Calculated properties

compound; symmetry; system; functional; remark; electron band mass [m0]
Pb8S2Se3Te3; Pmm2; +2% uniaxial strain along [001]; DFT-PBE; doubtful; 0.87